Calculated properties

ordered In₀.₅Ga₀.₅O (R3̄m, #166), evaluated at temperature T = 600 K | r2SCAN meta-GGA (remark: metallic, and in good metals electrons carry most of the heat; the lattice part leaves out scattering by electrons, so may be too high) | a-axis lattice thermal conductivity of a single 100 nm grain: 7.3 W/m·K | lattice contribution to the thermal conductivity along b within one grain of size 100 nm: 7.3 W/m·K | lattice thermal conductivity κL of an individual 100 nm crystallite along the c axis: 3.4 W/m·K
Pt₂CsSe₃ (R3̄m, #166), evaluated at temperature T = 600 K | r²SCAN+rVV10 | a-axis lattice thermal conductivity of a single 100 nm grain: 1.4 W/m·K | lattice contribution to the thermal conductivity along b within one grain of size 100 nm: 1.4 W/m·K | lattice thermal conductivity κL of an individual 100 nm crystallite along the c axis: 0.24 W/m·K
VCa₂O₄Cl (Pbcm, #57), evaluated at temperature T = 300 K | r2SCAN meta-GGA | a-axis lattice thermal conductivity of a single 100 nm grain: 1.5 W/m·K | lattice contribution to the thermal conductivity along b within one grain of size 100 nm: 2.5 W/m·K | lattice thermal conductivity κL of an individual 100 nm crystallite along the c axis: 1.7 W/m·K
La₃SbN₂ (Pmmn, #59), evaluated at temperature T = 600 K | r2SCAN meta-GGA | a-axis lattice thermal conductivity of a single 100 nm grain: 1.7 W/m·K | lattice contribution to the thermal conductivity along b within one grain of size 100 nm: 1.4 W/m·K | lattice thermal conductivity κL of an individual 100 nm crystallite along the c axis: 1.4 W/m·K
ZnMn2O4 (I41/amd), at 300 K | r²SCAN+U | a-axis lattice thermal conductivity of a single 100 nm grain: 12 W/m·K | lattice contribution to the thermal conductivity along b within one grain of size 100 nm: 12 W/m·K | lattice thermal conductivity κL of an individual 100 nm crystallite along the c axis: 5.5 W/m·K
CrRhGeO6 (P42nm), at 300 K | r²SCAN+U | a-axis lattice thermal conductivity of a single 100 nm grain: 16 W/m·K | lattice contribution to the thermal conductivity along b within one grain of size 100 nm: 16 W/m·K | lattice thermal conductivity κL of an individual 100 nm crystallite along the c axis: 18 W/m·K
TiCa₂O₄ (Fddd, #70), evaluated at temperature T = 600 K | r2SCAN meta-GGA | a-axis lattice thermal conductivity of a single 100 nm grain: 2.0 W/m·K | lattice contribution to the thermal conductivity along b within one grain of size 100 nm: 2.7 W/m·K | lattice thermal conductivity κL of an individual 100 nm crystallite along the c axis: 2.9 W/m·K
SrNb2O6 (P21/c), at 600 K | r2SCAN meta-GGA | a-axis lattice thermal conductivity of a single 100 nm grain: 2.8 W/m·K | lattice contribution to the thermal conductivity along b within one grain of size 100 nm: 1.9 W/m·K | lattice thermal conductivity κL of an individual 100 nm crystallite along the c axis: 1.9 W/m·K